Simulation summary

Crystal & System & Method & Remark & Result \\
\hline
Ru(0001), with a quarter layer of O in hcp hollows (2×2) & C atom (in CO; bonded to O, and to Ru of the surface) of the adsorbed product of the step Ru(dmbd)(CO)3 → Ru(dmbd)(CO)2* + CO* (dmbd = 2,3-dimethylbutadiene), coverage 0.99 per nm² & RPBE ΔSCF on r2SCAN+rVV10 geometries & not checked against measurements; the product may have lower forms & C 1s XPS chemical shift vs. C bonded to O and Ru in the free Ru(dmbd)(CO)3 molecule, corrected by adding the bare surface's work function -2.24 eV \\
bare Cu(111) & C atom (bonded to 3 H and O; one of 3 alike) of intact adsorbed Si(nPr)(OMe)3, coverage 0.67 per nm² & r2SCAN ΔSCF on r2SCAN+rVV10 geometries & not checked against measurements & core-level C 1s binding-energy shift (relative to C bonded to 3 H and O in gaseous Si(nPr)(OMe)3, after adding the adsorbate-free surface's work function) -0.66 eV; initial-state part of the C 1s shift (relative to C bonded to 3 H and O in gaseous Si(nPr)(OMe)3, after adding the adsorbate-free surface's work function) 1.54 eV; final-state (screening) part of the C 1s shift (relative to C bonded to 3 H and O in gaseous Si(nPr)(OMe)3, after adding the adsorbate-free surface's work function) -2.20 eV \\